crystal	system	theory	remark	result
otherwise Cl-passivated Si(001)-(2 × 1) surface	reaction SiH3Cl(g) → SiH3* + Cl* (dissociative adsorption) at the two atoms of one dimer (bare Si and bare Si), A<sub>cell</sub> = 2.36 nm²	r2SCAN+rVV10	-	ZPE contribution to E<sub>a</sub> (from the adsorbed state) -0.01 eV; ZPE correction to the TS energy (relative to separated reactants) 0.02 eV; vibrational zero-point contribution to the adsorption energy ΔE<sub>ads</sub> in the pre-reaction complex 0.03 eV; zero-point correction to the reaction energy (from the separated reactants to the product) 0.03 eV
clean Ge(001)-(2×1) apart from the reaction site	reaction C2H5* → H* + C2H4(g) (β-hydride elimination; the group's β H atom goes to a surface Ge atom that is two bonds from its site) at the two atoms of one dimer (Ge-C2H5 and Ge-H), in-plane supercell area 2.56 nm²	r2SCAN+rVV10	-	zero-point energy correction to the activation energy -0.18 eV; zero-point correction to ΔE<sub>rxn</sub>, to the separated products -0.19 eV
Si0.5Ge0.5(100)-(2×1), with one H on each dimer atom	reaction Si-H* + MoO2Cl2 → Si-MoO2Cl* + HCl (ligand exchange on a hydrogen-ended surface), 1.22 nm² cell	r2SCAN+rVV10	one random arrangement of the alloy	ZPE(TS) − ZPE(adsorbed state) -0.10 eV; ZPE correction to the transition state energy, referenced to the separated reactants -0.08 eV; change in the pre-reaction adsorption energy on including ZPE 0.02 eV; zero-point correction to ΔE<sub>rxn</sub>, from the separated reactants to the separated products -0.05 eV
(0001) surface of β-Si<sub>3</sub>N<sub>4</sub> covered with 6.0 F/nm² and 6.0 NH/nm²	ligand transfer F* + SiCl4 → Cl* + SiFCl3, which hands Cl to a top Si atom (originally bonded to 3 N and 1 F), 1.50 nm² slab cell	r2SCAN+rVV10	-	ΔE<sub>ZPE</sub> for the barrier measured from the adsorbed state -0.01 eV; ZPE correction to the transition-state energy (vs. separated reactants) 0.00 eV; ZPE contribution to the adsorption energy of the unreacted adsorbed state 0.01 eV; change in zero-point energy from the separated reactants to the separated products 0.00 eV
Ir(111) whose terrace holds 1.0 F atoms per nm²	etch step *Ir + *F → IrF(g) (the Ir is an adatom, and takes F from the terrace), 1.02 nm² slab cell	r2SCAN+rVV10	another form of the site takes a further ligand with no barrier; the saddle may be that of another motion	ZPE correction to the activation energy -0.02 eV
uncovered Ru(0001) surface	reaction Ta(NMe2)5 → Ta(NMe2)4* + NMe2* (dissociative adsorption), in-plane supercell area 1.01 nm²	r2SCAN+rVV10	crowded by its periodic images	ZPE(TS) − ZPE(adsorbed state) -0.03 eV; ZPE correction to the transition state energy, referenced to the separated reactants -0.08 eV
2×1 reconstruction of the clean Si(001) surface	reaction In (second layer) + Si (top layer) → In (top layer) + Si (second layer) (direct exchange between the top two layers; the two bonded atoms swap places directly, with no adatom or vacancy to help), in-plane supercell area 2.36 nm²	r2SCAN+rVV10	the surface rearranged as it relaxed	zero-point energy correction to the activation energy -0.04 eV; zero-point energy correction to the reaction energy 0.01 eV
otherwise H-covered 4H-SiC(0001) with bilayer steps	reaction F* + H* → HF(g) (recombinative desorption) at an atom of a step's edge and the lower terrace's nearest (C-F and Si-H), 2.62 nm² cell	r2SCAN+rVV10	-	zero-point energy correction to the activation energy -0.16 eV; zero-point correction to ΔE<sub>rxn</sub>, to the separated products -0.07 eV
(101) surface of α-cristobalite SiO<sub>2</sub> with 4.9 F/nm²	ligand transfer F* + SiCl(CH3)3 → Cl* + SiF(CH3)3, which hands Cl to a top Si atom (originally bonded to 3 O and 1 F), 1.63 nm² slab cell	r2SCAN+rVV10	-	ΔE<sub>ZPE</sub> for the barrier measured from the adsorbed state 0.00 eV; ZPE correction to the transition-state energy (vs. separated reactants) 0.02 eV; ZPE contribution to the adsorption energy of the unreacted adsorbed state 0.03 eV; change in zero-point energy from the separated reactants to the separated products -0.01 eV
clean Si(001)-2×1 with a single Sb atom immediately beneath the site	reaction GeH4(g) → GeH3* + H* (dissociative adsorption) at the two atoms of one dimer (bare Si and bare Si), in-plane supercell area 2.36 nm²	r2SCAN+rVV10	-	ZPE(TS) − ZPE(adsorbed state) -0.03 eV; ZPE correction to the transition state energy, referenced to the separated reactants 0.00 eV; change in the pre-reaction adsorption energy on including ZPE 0.03 eV; zero-point energy correction to the reaction energy from the separated reactants to the product 0.06 eV
(111)-oriented Cu<sub>2</sub>O with a clean surface	ligand transfer O* + NbF5 → O-NbF4* + F*, which hands F to a top Cu atom (originally bonded to 1 O), 1.24 nm² slab cell	r2SCAN+rVV10	a ligand has nearly transferred in the adsorbed state; a surface atom is also pulled from its site; an electron probably moves on adsorption; its electronic state is in doubt; other bonds change too; the surface has already gained unpaired spins	ΔE<sub>ZPE</sub> for the barrier measured from the adsorbed state -0.02 eV; ZPE contribution to the adsorption energy of the unreacted adsorbed state 0.01 eV
hydroxylated (0001) slab of hexagonal La<sub>2</sub>O<sub>3</sub> bearing 10.0 OH per square nanometer of surface	reaction O-HfCl3* + H2O → O-HfCl2(OH)* + HCl (co-reactant's ligand exchange; following O-H* + HfCl4 → O-HfCl3* + HCl; the grafted Hf is bonded to one O and two OH of the surface), in-plane supercell area 1.20 nm²	r2SCAN+rVV10	-	ZPE(TS) − ZPE(adsorbed state) -0.03 eV; ZPE correction to the transition state energy, referenced to the separated reactants 0.07 eV; change in the pre-reaction adsorption energy on including ZPE 0.10 eV; zero-point correction to ΔE<sub>rxn</sub>, from the separated reactants to the separated products -0.08 eV
hydroxylated wurtzite ZnO(0001), with 5.6 bridging OH per nm²	reaction O-H* + SiH3(NiPr2) → O-SiH3* + HNiPr2 (first ligand exchange), 1.08 nm² cell	r2SCAN+rVV10	other bonds change too; the polar slab has an unscreened field	ZPE(TS) − ZPE(adsorbed state) -0.05 eV; change in the pre-reaction adsorption energy on including ZPE 0.03 eV
hydroxylated monoclinic HfO2(001), with 7.6 bridging OH per nm²	reaction O-H* + ZrCp(NMe2)3 → O-Zr(C5H5)(NMe2)2* + HNMe2 (first ligand exchange), 1.06 nm² cell	r2SCAN+rVV10	crowded by its periodic images	ZPE(TS) − ZPE(adsorbed state) -0.10 eV; ZPE correction to the transition state energy, referenced to the separated reactants -0.02 eV
uncovered W(110) surface	reaction H2 → H* + H* (dissociative adsorption), in-plane supercell area 1.13 nm²	r2SCAN+rVV10	-	ZPE(TS) − ZPE(adsorbed state) -0.11 eV; ZPE correction to the transition state energy, referenced to the separated reactants -0.03 eV; change in the pre-reaction adsorption energy on including ZPE 0.08 eV; zero-point energy correction to the reaction energy from the separated reactants to the product 0.08 eV
otherwise hydrogen-covered Si<sub>0.75</sub>Ge<sub>0.25</sub>(001)-(2×1) surface, epitaxially strained to the Si lattice parameter (−1.0%)	reaction SiH2Cl2(g) → SiH2Cl* + Cl* (dissociative adsorption) at the two atoms of one dimer (bare Si and bare Si), in-plane supercell area 2.36 nm²	r2SCAN+rVV10	one random arrangement of the alloy	ZPE(TS) − ZPE(adsorbed state) -0.01 eV; ZPE correction to the transition state energy, referenced to the separated reactants 0.00 eV; change in the pre-reaction adsorption energy on including ZPE 0.01 eV; zero-point energy correction to the reaction energy from the separated reactants to the product 0.02 eV
NiAl(110) with 4.3 Cl per nm² on the terrace	etch step *AlCl2 + *Cl → AlCl3(g) (the Al is an adatom, and takes Cl from the terrace), 0.92 nm² slab cell	r2SCAN+rVV10	-	ZPE correction to the activation energy -0.01 eV; ZPVE correction to the reaction energy to the isolated products -0.02 eV
Al(111) whose terrace holds 0.9 F atoms per nm²	etch step *AlF + *F → AlF2(g) (the Al is an adatom, and takes F from the terrace), 1.10 nm² slab cell	r2SCAN+rVV10	the saddle may be that of another motion	ΔE<sub>ZPE</sub> for the forward barrier, taken from the beginning of the path -0.01 eV
GaN(10-10) surface without adsorbates	reaction SiMe3(NMe2) → SiMe3* + NMe2* (dissociative adsorption), in-plane supercell area 0.99 nm²	r2SCAN+rVV10	-	ZPE(TS) − ZPE(adsorbed state) -0.02 eV; ZPE correction to the transition state energy, referenced to the separated reactants -0.03 eV; change in the pre-reaction adsorption energy on including ZPE 0.00 eV; zero-point energy correction to the reaction energy from the separated reactants to the product -0.01 eV
bare Mo(110)	reaction AlMe2(OiPr) → AlMe(OiPr)* + Me* (dissociative adsorption), 1.12 nm² cell	r2SCAN+rVV10	the saddle covers only a later part of the step	ZPVE correction to the barrier height, referenced to the path's starting point -0.03 eV; ZPE correction to the transition state energy, referenced to the separated reactants -0.04 eV
clean GaAs(001) with the c(4×4)β reconstruction	reaction Al(CH3)3(g) → Al(CH3)2* + CH3* (dissociative adsorption) at the two atoms of one dimer (bare As and bare As), middle dimer in its block, cell area 1.28 nm²	r2SCAN+rVV10	-	ZPE(TS) − ZPE(adsorbed state) 0.02 eV; ZPE correction to the transition state energy, referenced to the separated reactants 0.06 eV; change in the pre-reaction adsorption energy on including ZPE 0.04 eV; zero-point energy correction to the reaction energy from the separated reactants to the product 0.11 eV
a-Al<sub>2</sub>O<sub>3</sub> surface, OH coverage 7.2 nm⁻²	reaction O-H* + SiMe3(NMe2) → O-SiMe3* + HNMe2 (first ligand exchange), in-plane supercell area 1.11 nm²	r2SCAN+rVV10	one patch of a glass that a learned potential made; the saddle may be that of another motion	ZPE(TS) − ZPE(adsorbed state) 0.04 eV; ZPE correction to the transition state energy, referenced to the separated reactants 0.04 eV
bare anatase TiO2(101)	etch step Br2(g) → Br (on 1 O) + Br (on 1 Ti) (Br2 breaking its Br-Br bond), 1.16 nm² cell	r2SCAN+rVV10	-	zero-point vibrational energy (ZPVE) correction to the barrier height from the adsorbed state -0.02 eV; zero-point energy correction to the TS energy with respect to the isolated reactants -0.01 eV; ZPE(adsorbed reactant state) − ZPE(separated reactants) 0.01 eV; ZPE correction to the reaction energy (separated reactants → product) 0.00 eV
AlN(0001) with 75% of the top-layer Al atoms terminated by NH<sub>2</sub> and 25% by NH<sub>3</sub>	etch step *Al + *NH2 + HF(g) + NH3(g) → *Al-F + NH3(g) + NH3(g) (HF turning NH2 into NH3, with NH3 as the proton's relay), A<sub>cell</sub> = 1.00 nm²	r2SCAN+rVV10	the polar slab has an unscreened field	zero-point vibrational energy (ZPVE) correction to the barrier height from the adsorbed state 0.11 eV; zero-point energy correction to the TS energy with respect to the isolated reactants 0.28 eV; zero-point correction ΔE<sub>ZPE</sub> to the adsorption energy of the co-adsorbed reactant pair 0.17 eV; change in zero-point energy from isolated reactants to isolated products 0.01 eV
clean GaP(001)-2×4 with mixed dimers	reaction AsH3(g) → AsH2* + H* (dissociative adsorption; AsH2 goes to the Ga atom and H to the P atom) at the two atoms of one dimer (bare Ga and bare P), 2.36 nm² cell	r2SCAN+rVV10	-	ZPE(TS) − ZPE(adsorbed state) -0.10 eV; ZPE correction to the transition state energy, referenced to the separated reactants -0.04 eV; change in the pre-reaction adsorption energy on including ZPE 0.06 eV; zero-point energy correction to the reaction energy from the separated reactants to the product 0.05 eV
otherwise clean Si(001)-2×1, with one P atom in the nearest like top site that isn't bonded to the site	reaction SiH2* → SiH* + H* (decomposition of an adsorbed fragment; the group's H moves to a surface Si atom that is two bonds from its site) bridging the two atoms of one dimer (Si and Si), 2.36 nm² cell	r2SCAN+rVV10	-	zero-point energy correction to the activation energy -0.10 eV; zero-point energy correction to the reaction energy -0.02 eV
clean Si(001)-2×1, with one Ga atom in the nearest like top site that isn't bonded to the site	reaction BH3(g) → BH2* + H* (dissociative adsorption) at the two atoms of one dimer (bare Si and bare Si), 2.36 nm² cell	r2SCAN+rVV10	-	ZPE(TS) − ZPE(adsorbed state) -0.05 eV; ZPE correction to the transition state energy, referenced to the separated reactants 0.06 eV; change in the pre-reaction adsorption energy on including ZPE 0.11 eV; zero-point energy correction to the reaction energy from the separated reactants to the product 0.07 eV
bixbyite In<sub>2</sub>O<sub>3</sub>(111) with a bridging hydroxyl coverage of 3.4 OH/nm²	reaction O-H* + InCp → O-In* + CpH (first ligand exchange), in-plane supercell area 1.78 nm²	r2SCAN+rVV10	-	ZPE(TS) − ZPE(adsorbed state) -0.14 eV; ZPE correction to the transition state energy, referenced to the separated reactants -0.11 eV; change in the pre-reaction adsorption energy on including ZPE 0.02 eV; zero-point correction to ΔE<sub>rxn</sub>, from the separated reactants to the separated products -0.01 eV
H:InP(001)-2×2	reaction InCH3(g) + H* → InH(CH3)* (insertion in a surface bond) at a surface P atom, dimers with one H each, 1.39 nm² simulation cell	r2SCAN+rVV10	-	ZPE(TS) − ZPE(adsorbed state) -0.08 eV; ZPE correction to the transition state energy, referenced to the separated reactants -0.05 eV; change in the pre-reaction adsorption energy on including ZPE 0.03 eV; zero-point energy correction to the reaction energy from the separated reactants to the product 0.01 eV
hydroxylated monoclinic ZrO<sub>2</sub>(-111) surface with a bridging OH density of 4.5 nm⁻²	reaction O-Zr(NMe2)3* + O3 → O-Zr(NMe2)2(NMeCH2-OOOH)* (oxidant's insertion; following O-H* + Zr(NMe2)4 → O-Zr(NMe2)3* + HNMe2; the grafted Zr is bonded to two O of the surface), in-plane supercell area 1.33 nm²	r2SCAN+rVV10	an electron probably moves on adsorption; the surface has already gained unpaired spins	ZPE(TS) − ZPE(adsorbed state) -0.13 eV; change in the pre-reaction adsorption energy on including ZPE 0.04 eV